{"formula": "HfTiZr₂Si₄O₁₆", "sg": "C2", "case": "neutral vacancy on the O sublattice (site 3 of 8), 24-atom cell", "xc": "GGA-PBE", "theoretical widest gap in the density of states around EF [eV]": 1.116, "theoretical HOMO-LUMO energy gap ΔEHL [eV]": 1.041}
{"formula": "InAlB₂P₄", "sg": "R3m", "case": "neutral vacancy on the P sublattice (next to 1 Al and 3 B), 32-atom cell, from the pure elements", "xc": "GGA-PBE", "formation energy E_f [eV]": 2.90}
{"formula": "Cs2PbCdBr2Cl4", "sg": "P4/mmm", "xc": "PET-OMat-S (machine-learned potential)", "remark": "doubtful: the cell and its end members may not have kept one structure", "excess enthalpy over a mechanical mixture of P4/mmm Cs₂PbCdCl₆ and P4/mmm Cs₂PbCdBr₆ [meV atom⁻¹]": 2.182}
{"formula": "L10 PdPt", "xc": "GGA-PBE", "bulk modulus B [GPa]": 210}
{"formula": "IrPtGeSi(100)", "sg": "Pmn2₁", "case": "7.2 Å film", "xc": "PW91", "remark": "doubtful: it includes the strain energy of another functional's geometry", "γ_surf [J/m^2]": 1.75}
{"formula": "KMo3Se3", "sg": "P63/m", "case": "neutral Mo vacancy, 28-atom cell, from the pure elements", "xc": "PET-MAD-S 1.6+D3(BJ) (machine-learned potential)", "formation energy E_f [eV]": 1.61}
{"formula": "ordered In₀.₅Ga₀.₅S", "case": "neutral vacancy on the In sublattice in a sheet, 36-atom cell", "xc": "HSE06", "remark": "doubtful", "EA [eV]": 6.11}
{"formula": "AlGa3Te2Se2", "case": "sheet", "xc": "vdW-DF2", "remark": "doubtful", "IP [eV]": 5.09}
{"formula": "titanium nitride", "sg": "I4/mmm", "case": "neutral N interstitial, under -1% of biaxial strain in the (001) plane, 32-atom cell", "xc": "WC", "electronic density of states near the Fermi level (within about 0.4 eV) [states/eV per atom]": 0.364}
{"formula": "Hf₃Se₅Te", "sg": "R3", "case": "sheet, 1 layer", "xc": "LDA", "IP [eV]": 5.43}
{"formula": "cubic vanadium carbide(001)", "case": "22.6 Å film", "xc": "GGA-PBEsol", "electronic density of states near the Fermi level (within about 0.2 eV) [states/eV per atom]": 0.546}
{"formula": "niobium carbide", "sg": "F-43m", "case": "neutral vacancy on the Nb sublattice, 32-atom cell, Nb-rich", "xc": "GGA-PBE", "formation energy E_f [eV]": 4.34}